DFT results

We ran hybrid DFT (HSE06) on a complex of a Zn substitutional and a Zn substitutional in Si-I (net spin 1 μB at charge -1 and 0 μB at charge -2) (remark: such barriers missed their lab check, and real ones can be far lower) and found that its classical electron trapping barrier from configuration-coordinate potential energy curves, defect charge -1 before capture is 0.90 eV and its Marcus barrier for electron capture in charge state -1 is 1.36 eV.
When an O atom (bonded to 4 Hf at 2.12 to 2.21 Å; 2.6 Å from the defect's centre; 4.6 Å into the monoclinic HfO2(001) from the electrode's outer plane) at an O vacancy (2.0 Å into the monoclinic HfO2(001) from the electrode's outer plane) in a stack of metal-insulator-metal stack (monoclinic HfO2(001), TaN(001) electrodes) is calculated with PBEsol ΔSCF on r2SCAN geometries (remark: atoms' shifts narrowly missed their lab check; one small model of the interface; the stack has a lower, rebuilt form; atoms move off their sites; the shift's zero is unsure by a few tenths of an eV), the binding-energy shift of the O 1s photoelectron line from its mean position in defect-free m-HfO2(001) at 3–5.5 Å from the metal is 0.60 eV, the O 1s ΔBE, initial-state part (ref. mean line 3–5.5 Å from the metal in defect-free m-HfO2(001)) is 0.40 eV and the O 1s final-state shift relative to the mean line of defect-free monoclinic HfO2(001) between 3 and 5.5 Å from the metal is 0.20 eV.
We ran hybrid DFT (HSE06) on Sc at the Ti position in anatase TiO2 (net spin 1 μB at charge 0 and 0 μB at charge -1) (remark: the same atoms are lower as another defect; from an extrapolated curve; such values missed their lab check) and found that its structural relaxation energy of the q = 0 state from the atomic positions of the q = -1 state is 1.17 eV and its mean number of phonons emitted (Huang–Rhys factor) on relaxing in charge state 0 from the charge -1 geometry is 27.
When polar o-HfO2 with 12.5% of the cations replaced by Sc and 3.12% of the O sites left vacant as compensation ((001) film at -2% biaxial strain, one quasi-random Hf28Sc4O62 cell, uniform polarization reversal with oxygen crossing the cation planes, through Pbcm) is calculated with r2SCAN+rVV10 (remark: not checked against measurements; includes an atom's hop to another site), the switching barrier Eb is 152.8 meV per formula unit, the energy offset of the reversed-polarization state from the starting state, without dopant migration is 6.9 meV per formula unit and the half the switched polarization along c is 71.4 μC/cm².
When the reaction Mg-O-H* + Ti(OMe)4 → Mg-O-Ti(OMe)3* + MeOH (next cycle's ligand exchange; following O-H* + MgCp2 → O-Mg(C5H5)* + CpH and then O-Mg(C5H5)* + H2O → O-Mg(OH)* + CpH; the grafted Mg is bonded to two O and one OH of the surface) on (101) face of α-cristobalite (SiO2) bearing 4.9 single silanols (≡Si–OH) per square nanometre (1.63 nm² cell) is calculated with rev-vdW-DF2//r2SCAN+rVV10 (remark: r2SCAN+rVV10 missed its lab check on barriers; the starting surface has a lower form), the E(TS) − E(adsorbed reactants) is 0.75 eV, the energy of the transition state with respect to the infinitely separated reactants is -1.12 eV, the Ea,rev (from adsorbed products) is 0.42 eV and the overall activation energy (maximum energy increase from any state to any later state, including desorption) is 1.13 eV.
We ran DFT (r2SCAN) on a Ga atom (bonded to 4 O; 3.33 Å from the defect) at interstitial H (charge -1; as H on metal; nearest metals Zn at 1.7 Å, In at 1.9 Å, Zn at 2.6 Å, In at 3.2 Å and In at 3.3 Å) in In-Ga-Zn oxide (amorphous, 5:1:3 metal atomic ratio) (remark: such values missed their lab check; a learned potential made the glass; usually not the lowest form at this charge; includes a lasting rearrangement of the glass; the sign means little, as η is near 1) and found that its nuclear quadrupole coupling constant C_Q of ⁷¹Ga is 9.6 MHz and its asymmetry parameter of the nuclear quadrupole interaction is 0.94.
We ran DFT (r2SCAN) on an O atom (bonded to 4 In; 2.93 Å from the defect) at an O vacancy holding two H (charge 0; as two H on metals; the missing O was bonded to 3 In; nearest metals In at 2.0 Å, In at 2.3 Å, In at 2.5 Å, Zn at 2.9 Å and In at 3.4 Å) in amorphous In-Zn mixed oxide with a molar In-to-Zn ratio of 5:1 (remark: such values missed their lab check; a learned potential made the glass; the sign means little, as η is near 1) and found that its ¹⁷O C_Q is 1.55 MHz and its asymmetry parameter of the nuclear quadrupole interaction is 0.94.
When a complex of Al at the Si position and Ti at the Si position in beta-Si3N4 (P6_3/m) (charge 0, spin 1/2, about C1 symmetry, nucleus: Al with 4 N at 1.81 to 1.90 Å, part of the defect, 1.9 Å from the atom with the most spin) is calculated with PBEsol on HSE06 geometries, the ²⁷Al CQ is 6.03 MHz and the N↑ − N↓ in the atom's Voronoi cell is -0.001 electrons.
When an O atom (bonded to 1 Ga and 3 Zn; to 1 Ga and 2 Zn without the defect; 2.63 Å from the defect) at an O vacancy holding one H (charge -1; as H on metal; the missing O was bonded to 1 In, 1 Ga and 1 Zn; nearest metals Zn at 2.2 Å, Ga at 2.2 Å, In at 2.5 Å, Ga at 2.8 Å and Zn at 3.1 Å) in In-Ga-Zn oxide (amorphous, 1:4:1 metal atomic ratio) is calculated with LAK on r2SCAN geometries (remark: such values missed their lab check; a learned potential made the glass; it may ionize in a larger cell; metals trap two of the electrons, and in HSE06 such forms are almost never as stable as charge +1), the ¹⁷O C_Q is -2.16 MHz.
When an In atom (bonded to 6 O; 3.50 Å from the defect) at an O vacancy holding one H (charge +1; as H on metal; the missing O was bonded to 3 In and 1 Ga; nearest metals Ga at 1.9 Å, In at 2.2 Å, In at 2.3 Å, In at 2.7 Å and Zn at 3.0 Å) in In-Ga-Zn oxide (amorphous, 3:1:2 metal atomic ratio) is calculated with DFT (r2SCAN) (remark: such values missed their lab check, which had only other elements; a learned potential made the glass), the ¹¹⁵In quadrupolar coupling constant C_Q is 190 MHz and the asymmetry parameter of the nuclear quadrupole interaction is 0.88.
When polar orthorhombic (Pca21) ZrO2 with Ca on 6.25% of the cation sites and Ta on 12.5% of the cation sites (stress-free, one quasi-random Zr26Ta4Ca2O64 cell) is calculated with r2SCAN+rVV10, the average clamped static dielectric constant is 27.4, the εa at fixed strain (static, long axis) is 22.1, the constant-strain static dielectric constant, b-axis component is 31.5 and the clamped static relative permittivity along the polar axis c is 28.6.
When the reaction Ga(C2H5)3(g) → Ga(C2H5)2* + C2H5* (dissociative adsorption) at the two atoms of one dimer (bare As and bare As) on clean InAs(001)-(2×4)β2 (the dimer is a top one, 2.96 nm² cell) is calculated with r2SCAN+rVV10, the new Ga-As bond length in the product is 2.50 Å and the new C-As bond length in the product is 1.99 Å.
When the gas-phase ligand exchange NiH(tmeda)Cl + BH3 → NiH2(tmeda) + BH2Cl (tmeda: tetramethylethylenediamine) is calculated with transition-state theory with Eckart tunneling on PW6B95-D3(BJ)//ωB97X-D3(BJ) (remark: not checked against measurements; in ωB97M-V at 300 °C it's limited by the products' separation, so only an upper bound; a ground state's spin is unsure; needs a change of spin, so may be far slower; overstated, as the saddle lies below the reactants; the pair may be trapped as a complex), the log10 of the triplet-channel high-pressure limiting rate coefficient in cm³ molecule⁻¹ s⁻¹ at 100 °C is -16.4, the log10 of the triplet-channel high-pressure limiting rate coefficient in cm³ molecule⁻¹ s⁻¹ at 200 °C is -14.9, the log10 of the triplet-channel high-pressure limiting rate coefficient in cm³ molecule⁻¹ s⁻¹ at 300 °C is -13.9 and the log10 of the triplet-channel high-pressure limiting rate coefficient in cm³ molecule⁻¹ s⁻¹ at 400 °C is -13.3.
When the aqueous cleavage of the Ge-Ge bond of Ge(GeH3)(OH)2-GeH3 (a cluster model of germanium) by F⁻ (no further explicit waters, etchant at 1 mol/L, associative path) is calculated with ωB97M-V/SMD//B3LYP-D4 (remark: this method missed its lab check; with so few waters the separated reactants lie too high, so the etchant seems too reactive), the electronic energy of the reactant complex relative to the isolated reactants is -45.4 kJ/mol, the TS1 electronic energy relative to the free reactants (Ge-F bond forms) is -40.1 kJ/mol, the electronic energy of intermediate 1 (adduct) referenced to the infinitely separated reactants is -54.7 kJ/mol, the electronic energy of TS2 (Ge–Ge bond cleavage) relative to separated reactants is 0.4 kJ/mol, the relative electronic energy of the second intermediate (bond cleaved, new group at the center, separated reactants set to zero) is -3.0 kJ/mol and the E_elec(TS3, H transfer) − ΣE_elec(isolated reactants) is 36.9 kJ/mol.
We ran r2SCAN+rVV10 on an unsupported (111) nanosheet comprising 6 cationic layers of orthorhombic Pca21-HfO2 (polar axis c, with 1 × (OH⁻ added on the positive face and H⁺ added on the negative face), doped with 1 Ti for Hf per 45 Å² cell, dopants in the outermost cation layer at the polarization's negative face) (remark: not checked against measurements; sensitive to the arrangement of H; the k-mesh can miss a band edge) and found that its ionization energy at the positive polar face is 6.52 eV, its IP (P⁻ surface) is 6.07 eV, its E_vac − E_CBM at the positive polar face is 3.60 eV, its electron affinity of the negative polar surface is 3.16 eV and its theoretical band gap (counting any surface states) is 2.91 eV.
When the reaction of GeCl4 with HBr to form GeBrCl3 and HCl in the gas phase is calculated with transition-state theory with Eckart tunneling on r2SCAN-D4//ωB97X-D3(BJ) (remark: the same calculation in ωB97M-V missed its lab check on rates), the log10 of the bimolecular rate constant in cm³/(molecule·s) at 100 °C (high-pressure limit) is -28.9, the log10 of the bimolecular rate constant in cm³/(molecule·s) at 200 °C (high-pressure limit) is -25.5, the log10 of the bimolecular rate constant in cm³/(molecule·s) at 300 °C (high-pressure limit) is -23.2 and the log10 of the bimolecular rate constant in cm³/(molecule·s) at 400 °C (high-pressure limit) is -21.6.
We ran optB88-vdW//rev-vdW-DF2 on the reaction Co(iPr-dad)2(g) + 4 SiH3Cl(g) → CoSi2(s) + 2 CH3CCH(g) + 2 SiCl2(g) + 3 C2H4(g) + 4 HCN(g) + 10 H2(g) (iPr-dad: 1,4-diisopropyl-1,4-diazabutadiene) (remark: this method missed its lab check, putting depositions too far uphill) and found that its electronic contribution to the reaction energy is 14.42 eV, its free energy of reaction, ΔGr, at 200 °C and a partial pressure of 1 bar for each gas is 1.43 eV, its free energy of reaction, ΔGr, at 300 °C and a partial pressure of 1 bar for each gas is -0.88 eV and its free energy of reaction, ΔGr, at 400 °C and a partial pressure of 1 bar for each gas is -3.19 eV.
When vanadium diffusion via vacancies in cubic RhAl (Pm-3m) (on Al's site, paired with a vacancy of Al, rich limits set by the pure elements or spontaneous vacancies, ignoring other compounds) is calculated with DFT (r2SCAN) (remark: this method missed its lab check; diffusion in real samples may be far faster), the Q with thermal equilibrium vacancies (Rh-rich limit) is 2.81 eV and the Q with thermal equilibrium vacancies (Al-rich limit) is 4.59 eV.
We ran DD-PBE0 on HSE06 geometries on Ge on La's site next to interstitial O in hexagonal La2O3 (P-3m1) (charge +2, spin 1/2, about C1 symmetry, nucleus: La with 8 O at 2.31 to 3.20 Å, 2.58 Å from the atom with the most spin) (remark: the isotropic part lacks core polarization) and found that its ¹³⁹La Fermi contact hyperfine coupling is -8.34 MHz and its anisotropic ¹³⁹La hyperfine coupling constant b (A∥ = a + 2b) is 1.81 MHz.
When the (101) surface of non-polar orthorhombic (Pbcn) Hf0.5Zr0.5O2 (with water at a chemical potential of -1.0 eV from a free molecule's energy at 0 K, lowest termination found) is calculated with r2SCAN+rVV10 (remark: not checked against measurements), the areal density of H2O is 7.3 H2O per nm².
When a complex of Zr at the In position and a native O interstitial in bixbyite In2O3 (Ia-3) (charge 0, spin 1/2, on the In site with 6 O at a mean 2.19 Å, about C1 symmetry) is calculated with hybrid DFT (HSE06) (remark: this charge is never the stable one), the integrated spin density summed over all In sites is -0.01 electrons, the integrated spin density summed over all O sites is 1.03 electrons and the integrated spin density summed over all Zr sites is -0.02 electrons.
We ran hybrid DFT (HSE06) on F on N's site next to Sn on Ga's site in wurtzite GaN (P63mc) (in its lowest form at each charge) (remark: the pair may not be bound; not checked against measurements) and found that its lowest of the three principal elastic dipole components, charge +3, Fermi level pinned to the VBM (positive = lattice dilation) is 10.2 eV, its intermediate principal double-force moment of the defect (elastic dipole, positive = expansive), charge +3, Fermi level at the top of the valence band is 22.9 eV and its largest principal value of the elastic dipole tensor in charge state +3 with the Fermi level at the VBM (positive for lattice expansion) is 22.9 eV.
We ran r2SCAN on HSE06 geometries on a complex of Ti at the Al position and Zr at the Al position in 2H-AlN (charge +1, spin 1/2, about Cs symmetry, nucleus: Al with 4 N at 1.86 to 1.90 Å, 3.23 Å from the atom with the most spin, mean of 2 alike) and found that its ²⁷Al CQ is -3.08 MHz and its N↑ − N↓ in the atom's Voronoi cell is 0.005 electrons.
When a complex of Ti at the Zr position and a native O interstitial in monoclinic ZrO2 (charge -2) is calculated with DFT (r2SCAN), the Bader charge on a single O atom at 1.4 Å from the defect centre is -1.23 e, the Bader charge on a single O atom at 1.7 Å from the defect centre is -1.27 e, the Bader charge on a single O atom at 2.0 Å from the defect centre is -1.32 e, the Bader charge on a single Zr atom at 2.1 Å from the defect centre is 2.64 e, the Bader charge on a single O atom at 2.1 Å from the defect centre is -1.24 e and the Bader charge on a single Zr atom at 2.3 Å from the defect centre is 2.63 e.